With r2SCAN, we obtain for ferroelectric orthorhombic HfO<sub>2</sub> (at 9 GPa) a H − H<sub>fluorite</sub> of -43.82 meV atom⁻¹.
With r2SCAN, we obtain for baddeleyite TiO<sub>2</sub> (at 6 GPa) a H − H<sub>fluorite</sub> of -226.6 meV atom⁻¹.
Calculations on CaF2 (Pnma) (at 2.5 GPa) with LDA (remark: doubtful: it includes the strain energy of another functional's geometry) yield a H − H<sub>fluorite</sub> of 14.79 meV atom⁻¹.